Calculations on Zr2NTe (P6_3/mmc) with DFT-HSE06 yield a ΔE_f of -1.30 eV atom⁻¹.

Calculations on AgIn4Sb (C2/m) with optB86b-vdW (remark: doubtful: it includes the strain energy of another functional's geometry) yield a ΔE_f of 0.08 eV atom⁻¹.

With optB86b-vdW, we obtain for Pb9Sn2Si (P3m1) (remark: doubtful: it includes the strain energy of another functional's geometry) a ΔE_f of 0.34 eV atom⁻¹.

With r²SCAN-L, we obtain for AgLiTe (Cmme) a ΔE_f of -0.56 eV atom⁻¹.

Calculations on Zr3TiBi2P2 (P3m1) with PET-OMat-S (machine-learned potential) yield a ΔE_f of -0.90 eV atom⁻¹.

With MACE-MPA-0 (machine-learned potential), we obtain for AuCsS (Cmcm) (remark: doubtful: it relaxed to a cell whose proportions differ from the given one's by over 8%) a ΔE_f of -0.80 eV atom⁻¹.

Calculations on Y3AuZn2 (P-3m1) with DFT-PBEsol yield a ΔE_f of -0.53 eV atom⁻¹.

Calculations on BiCu4Ag4Sb3 (P-43m) with DFT-r2SCAN yield a ΔE_f of 0.07 eV atom⁻¹.

Calculations on GePb2Te3 (P-3m1) with DFT (LDA) yield a ΔE_f of -0.25 eV atom⁻¹.

Calculations on ZnSn2HgTe4 (C2/m) with DFT-PBEsol yield a ΔE_f of -0.20 eV atom⁻¹.

With N12, we obtain for RbKAgP (P21/m) a ΔE_f of -0.20 eV atom⁻¹.

With DFT (LDA), we obtain for GaInW2O8 (Imm2) (remark: doubtful: it includes the strain energy of another functional's geometry) a ΔE_f of -2.19 eV atom⁻¹.

With PET-OMAD-S (machine-learned potential), we obtain for Cd2HgZnSe4 (Amm2) a ΔE_f of -0.48 eV atom⁻¹.

Calculations on K3Rh3Te5Se (Cm) with DFT-r2SCAN yield a ΔE_f of -0.75 eV atom⁻¹.

Calculations on VZn2O4 (C2/m) with DFT-PBEsol yield a ΔE_f of -1.77 eV atom⁻¹.

Calculations on ZnC4H4Se3S (P1) with DFT-PBEsol yield a ΔE_f of 0.05 eV atom⁻¹.